Calculated properties

PBEsol gives Co3Ir3W2 in Amm2, orthorhombic a density of states within about 0.2 eV of the Fermi energy of 0.697 states/eV per atom, a spin polarization ratio near the Fermi energy of 1.29 % and a highest spin moment of any atom of 0.504 μ_B.